Simulation summary

Compound, Space group, Method, Result
Li₆CoBr₆Cl₂, R3̄m, r2SCAN+U, average QTAIM atomic volume of Li 3.8 Å^3; average QTAIM atomic volume of Co 11.5 Å^3; average QTAIM atomic volume of Br 35.1 Å^3; average QTAIM atomic volume of Cl 32.6 Å^3
GaTeF, Pnnm, r2SCAN + SOC, valence-band spin-splitting energy 0.00 meV; valence-band linear Rashba/Dresselhaus spin-splitting coefficient 0.00 eV Å; conduction-band spin splitting Δc 0.00 meV; conduction-band spin-splitting constant α 0.00 eV Å
Fr(NH3)2NH2, C2221, r2SCAN+rVV10, electron mass parallel to the b-axis 0.38 m0; electron effective mass along [100] 0.39 m0; electron effective mass along the c axis 0.47 m0
Zr-Ni-Ag compound ZrNiAg, P4/nmm, r2SCAN, average QTAIM atomic volume of Zr 14.0 Å^3; average QTAIM atomic volume of Ni 16.1 Å^3; average QTAIM atomic volume of Ag 19.6 Å^3
Nb-Co compound NbCo₇, Fm3̄m, r2SCAN, volume per atom 11.5 Å³/atom
La₆BiSe₃S₂, C2/m, r2SCAN+rVV10, Drude plasma frequency 3.37 eV; Fermi velocity vF (rms) 4.87 ×10⁵ m/s; bulk resistivity × electron mean free path 22.4 ×10⁻¹⁶ Ω m²; minimum plasma energy ħω_p 3.03 eV; highest plasma frequency ωp in any direction 3.66 eV; resistivity × MFP along the best axis 19.3 ×10⁻¹⁶ Ω m²
K₂AcIO₆, Fm3̄m, r2SCAN, number of electrons in occupied 3p states per K atom 6.0; VBM-referenced center of mass of the occupied K 3p partial DOS -11.95 eV; number of electrons in occupied 6d states per Ac atom 1.2; VBM-referenced center of mass of the occupied Ac 6d partial DOS -2.76 eV; number of electrons in occupied 5f states per Ac atom 0.5; VBM-referenced center of mass of the occupied Ac 5f partial DOS -2.03 eV
KAu(NO₃)₄, P2₁/c, r2SCAN, number of electrons in occupied 2p states per O atom 4.4; VBM-referenced center of mass of the occupied O 2p partial DOS -3.19 eV
sodium lithium scandium sulfide NaLi₂Sc₃S₆, C2/m, r2SCAN, principal EFG component Vzz at the Na site -0.115 ×10²¹ V/m²; η of the EFG at Na 0.34; Na quadrupolar coupling magnitude 0.290 MHz; Na NQR frequency ν_NQR (highest line) 0.148 MHz; principal EFG component Vzz at the Li site -0.007 ×10²¹ V/m²; η of the EFG at Li 0.74
C₁₂H₁₁N₃O₃, P1̄, r2SCAN+rVV10, average partial charge on carbon by Bader partitioning 0.29 e; average partial charge on hydrogen by Bader partitioning 0.09 e; average partial charge on oxygen by Bader partitioning -0.74 e; average partial charge on nitrogen by Bader partitioning -0.76 e
potassium indium neptunium iodide KIn₂NpI₆, R3, r2SCAN+U, ΔEf -1.12 eV atom⁻¹
C3H8BrNPd, P21/c, r2SCAN+rVV10 shifted to the HSE06 gap, direct optical absorption onset E_onset at 1 μm⁻¹ 4.51 eV; computed offset of the absorption onset above the band gap 0.15 eV; direct optical absorption onset E_onset at 10 μm⁻¹ 4.74 eV; coefficient of direct absorption for 589 nm light 0.00 per μm; limiting efficiency of a 0.5-micrometre-thick solar cell based on the direct absorption spectrum 0.0 %
HfPd5Au6, Immm, r2SCAN, number of electrons in occupied 5d states per Hf atom 2.8; occupied Hf 5d band center relative to the Fermi level -3.78 eV; number of electrons in occupied 4d states per Pd atom 9.4; occupied Pd 4d band center relative to the Fermi level -2.41 eV; number of electrons in occupied 5d states per Au atom 9.7; occupied Au 5d band center relative to the Fermi level -4.59 eV
Ca2La2Pd3, R-3m, r2SCAN, number of electrons in occupied 5d states per La atom 2.3; occupied La 5d band center relative to the Fermi level -2.18 eV; number of electrons in occupied 4f states per La atom 0.2; occupied La 4f band center relative to the Fermi level -2.33 eV; number of electrons in occupied 4d states per Pd atom 9.4; occupied Pd 4d band center relative to the Fermi level -3.24 eV
rhodium platinum silicide RhPt₃Si₄, Pm, r2SCAN, average partial charge on rhodium by Bader partitioning -0.77 e; average partial charge on platinum by Bader partitioning -1.20 e; average partial charge on silicon by Bader partitioning 1.09 e
titanium rhodium carbide Ti₃RhC, Imma, r2SCAN, Ti 3d PDOS at EF (states/eV/Ti atom) 0.80; Rh 4d PDOS at EF (states/eV/Rh atom) 0.31; C 2p PDOS at EF (states/eV/C atom) 0.063